Calculated properties

Task: estimate the r2SCAN result for the 40 In atoms in amorphous In-Ga-Zn oxide (In:Ga:Zn = 5:1:3) (defect-free, quenched sample 5) (remark: not checked against measurements; a learned potential made the glass).
Answer: standard deviation of per-atom In 1s binding-energy shifts in the initial-state approximation 0.25 eV, minimum initial-state In 1s binding energy shift relative to the mean -0.47 eV and highest initial-state In 1s core-level shift (CLS) with respect to the atoms' mean binding energy 0.64 eV